Computed values

Compound & Case & Theory & Remark & log10 of the upper limit to the rate constant in s⁻¹ at 300 °C in 100 Pa of N$_2$ \\
\hline
gas-phase reaction MoOCl2 → MoOCl + Cl & - & a collision-limit estimate on ωB97M-V//PBE0-D3(BJ) with Lindemann falloff & not checked against measurements & -25.4 \\
the gas-phase reaction SiFI3 → SiFI2 + I & - & a collision-limit estimate on r2SCAN-D4//PBE0-D3(BJ) with Lindemann falloff & not checked against measurements & -9.6 \\
the gas-phase reaction Zr(N(CH3)2)3Cp → Zr(N(CH3)2)3 + Cp & - & a collision-limit estimate on r2SCAN-D4//PBE0-D3(BJ) with Lindemann falloff & not checked against measurements & -14.2 \\
gas-phase reaction CH3N(CH3)CHCHN(CH3)CH3 → CH3N(CH3)CHCHNCH3 + CH3 & - & a collision-limit estimate on r2SCAN-D4//PBE0-D3(BJ) with Lindemann falloff & not checked against measurements & 1.1 \\
gas-phase reaction CH3NC(CH3)NCO → CH3NC(CH3)N + CO & - & a collision-limit estimate on ωB97M-V//PBE0-D3(BJ) with Lindemann falloff & not checked against measurements; unsure, as CCSD(T) disagrees; a species has a lower, rearranged form; the products need a change of spin & -8.8 \\
the gas-phase reaction cyclo[CH(CH(CH3)2)CH2CH2CH(CH3)CH2CH2] → cyclo[CH(CH3)CH2CH2CH(CHCH3)CH2CH2] + CH3 & - & a collision-limit estimate on CCSD(T)//PBE0-D3(BJ) with Lindemann falloff & not checked against measurements & -12.5 \\
gas-phase reaction CH3CN → CH2CN + H & - & a collision-limit estimate on ωB97M-V//PBE0-D3(BJ) with Lindemann falloff & not checked against measurements & -21.2 \\
gas-phase reaction SiH3Br → SiH3 + Br & - & a collision-limit estimate on r2SCAN-D4//PBE0-D3(BJ) with Lindemann falloff & not checked against measurements & -20.0 \\
the gas-phase reaction CH3CH2CH2CH2CH3 → CH3CH2CH2 + C2H5 & - & a collision-limit estimate on CCSD(T)//PBE0-D3(BJ) with Lindemann falloff & not checked against measurements & -12.4 \\
gas-phase reaction Al(CH3O)I2 → AlI2 + CH3O & - & a collision-limit estimate on r2SCAN-D4//PBE0-D3(BJ) with Lindemann falloff & not checked against measurements & -20.1 \\
gas-phase reaction CH3CHNH → CH2CHNH + H & - & a collision-limit estimate on CCSD(T)//PBE0-D3(BJ) with Lindemann falloff & not checked against measurements & -18.5 \\
gas-phase reaction Ru(cymene)(tmm) → Ru(tmm) + cymene & cymene: p-cymene, tmm: trimethylenemethane & a collision-limit estimate on CCSD(T)//PBE0-D3(BJ) with Lindemann falloff & not checked against measurements & -10.4 \\
the gas-phase reaction SiI2(CH3)2 → SiI2CH3 + CH3 & - & a collision-limit estimate on ωB97M(2)//PBE0-D3(BJ) with Lindemann falloff & not checked against measurements & -15.5 \\
gas-phase reaction AlH(CH3)F → Al(CH3)F + H & - & a collision-limit estimate on r2SCAN-D4//PBE0-D3(BJ) with Lindemann falloff & not checked against measurements & -14.5 \\
gas-phase reaction CH3F → CH2F + H & - & a collision-limit estimate on PBE0-D3(BJ) with Lindemann falloff & not checked against measurements & -23.7 \\
gas-phase reaction WOBr3 → WBr3 + O & - & a collision-limit estimate on ωB97M-V//PBE0-D3(BJ) with Lindemann falloff & not checked against measurements & -43.1 \\
gas-phase reaction MeCpH → cyclo[C(CH2)CH2CHCHCH] + H & MeCpH: 1-methylcyclopentadiene & a collision-limit estimate on PBE0-D3(BJ) with Lindemann falloff & not checked against measurements & -13.0 \\
gas-phase reaction Al(iPr-amd)I2 → AlI2 + iPr-amd & iPr-amd: N,N'-diisopropylacetamidinate & a collision-limit estimate on ωB97M(2)//PBE0-D3(BJ) with Lindemann falloff & not checked against measurements & -26.5 \\
the gas-phase reaction MoCl4 → MoCl3 + Cl & - & a collision-limit estimate on ωB97M(2)//PBE0-D3(BJ) with Lindemann falloff & not checked against measurements & -14.1 \\
the gas-phase reaction NbF5 → NbF4 + F & - & a collision-limit estimate on PBE0-D3(BJ) with Lindemann falloff & not checked against measurements & -28.0 \\
gas-phase reaction cyclo[C(CH2CH3)(SiCl3)CHCHCHCH] → cyclo[C(SiCl3)CHCHCHCH] + C2H5 & - & a collision-limit estimate on r2SCAN-D4//PBE0-D3(BJ) with Lindemann falloff & not checked against measurements & -2.2 \\
gas-phase reaction Mo(C6H6)2 → Mo(C6H6) + C6H6 & - & a collision-limit estimate on ωB97M(2)//PBE0-D3(BJ) with Lindemann falloff & not checked against measurements & -15.2 \\
the gas-phase reaction Al(CH3O)(CH3)2 → Al(CH3O)(CH3) + CH3 & - & a collision-limit estimate on ωB97M(2)//PBE0-D3(BJ) with Lindemann falloff & not checked against measurements & -14.1 \\
the gas-phase reaction Ru(MeCp)2 → Ru(cyclo[C(CH2)CHCHCHCH])(MeCp) + H & - & a collision-limit estimate on PBE0-D3(BJ) with Lindemann falloff & not checked against measurements & -16.9 \\
gas-phase reaction Al(N(CH3)2)2(Me-amd) → Al(N(CH3)2)(Me-amd) + N(CH3)2 & Me-amd: N,N'-dimethylacetamidinate & a collision-limit estimate on r2SCAN-D4//PBE0-D3(BJ) with Lindemann falloff & not checked against measurements & -12.5 \\
the gas-phase reaction CH2CHNH2 → CH2CH + NH2 & - & a collision-limit estimate on ωB97M(2)//PBE0-D3(BJ) with Lindemann falloff & not checked against measurements & -21.4 \\
gas-phase reaction CF3CHO → CF3 + HCO & - & a collision-limit estimate on r2SCAN-D4//PBE0-D3(BJ) with Lindemann falloff & not checked against measurements & -11.5 \\
gas-phase reaction Al(N(CH3)2)2(EtCp) → Al(cyclo[C(CH2CH2)CHCHCHCH])(N(CH3)2) + HN(CH3)2 & - & transition-state theory on ωB97M(2)//PBE0-D3(BJ) with Lindemann falloff & the same calculation in ωB97M-V missed its lab check on main-group rates; a bond opens before this saddle, over an unknown barrier & -2.1 \\
gas-phase reaction SiCl3N(C(CH3)(NCH3))(CH3) → SiCl3N(C(CH3)(N))(CH3) + CH3 & - & a collision-limit estimate on r2SCAN-D4//PBE0-D3(BJ) with Lindemann falloff & not checked against measurements & -10.7 \\
gas-phase reaction Al(CH3)Br2 → AlBr2 + CH3 & - & a collision-limit estimate on ωB97M-V//PBE0-D3(BJ) with Lindemann falloff & not checked against measurements & -14.2 \\
gas-phase reaction SiF4 → SiF3 + F & - & a collision-limit estimate on CCSD(T)//PBE0-D3(BJ) with Lindemann falloff & not checked against measurements & -45.1 \\
the gas-phase reaction Al(Me-amd)I2 → Al(Me-amd)I + I & Me-amd: N,N'-dimethylacetamidinate & a collision-limit estimate on r2SCAN-D4//PBE0-D3(BJ) with Lindemann falloff & not checked against measurements & -14.5 \\